LiTlS (lithium thallium sulfide) (P3m1) / r²SCAN / ρ 5.505 g/cc / average nearest-neighbor distance ⟨d<sub>NN</sub>⟩ 2.569 Å / unit cell dimension a 3.977 Å / c 5.359 Å / average distance from the Li site to its 3 nearest neighbors 2.384 Å
Sc2InN3 (I4/mmm), +1.5% biaxial strain in the (001) plane / evGW0@PBEsol / calculated E<sub>gap</sub> 1.77 eV